Formula & Symmetry & Case & Method & Remark & Workfunction [eV] \\
\hline
Br3 Na1 Sn1 & - & S substituting for Br (S_Br) (next to 3 Na and 3 Sn) in a sheet, 1 out of 12 & DFT (PBEsol) & doubtful & 5.90 \\
Ba1 Ga2 Si2(100) surface & Cmcm, orthorhombic & 4.3 Å slab & DFT (r2SCAN) & - & 3.26 \\
Au1 Pd2 Sn4(110) surface & C2/m, monoclinic & 3.7 Å slab & DFT (r2SCAN) & - & 4.44 \\
Sc2 Te4 Y1(001) surface & C2/m, monoclinic & 12.8 Å slab & DFT-LDA & - & 4.87 \\
Ba2 Ga2 Pd1 & - & (001)-oriented film, ≈11-Å-thick layer with the outermost Ga substituted by Al, indices in the ordered crystal's lattice basis & DFT (r2SCAN) & - & 2.43 \\
ordered Mg0.5Zn0.5Sc(110) surface & Fm-3m, cubic & 9.7 Å slab & BEEF-vdW & - & 3.95 \\
TiTa6Nb2 & P-3m1 & (11-20) surface, 9.2 Å film & DFT (r2SCAN) & - & 4.79 \\
Hf2 Se2 Te4 Ti1 & C2/m, monoclinic & 2D slab, 2 ML & DFT-LDA & - & 5.22 \\
CaAgGe2 & Pnma & (001) surface, 11.1 Å film & hybrid DFT (HSE06) & - & 3.96 \\
ordered In0.5Ga0.5P0.25Sb0.75(11-20) surface & R-3m, rhombohedral & 4.0 Å slab & DFT (r2SCAN) & - & 4.74 \\
Mo1 Ta2(110) surface & I4/mmm, tetragonal & 4.5 Å slab & rMS-RPBEl & - & 4.41 \\
Ru2Ni & Cmcm & (001) surface, 4.2 Å film & DFT (PBEsol) & - & 5.18 \\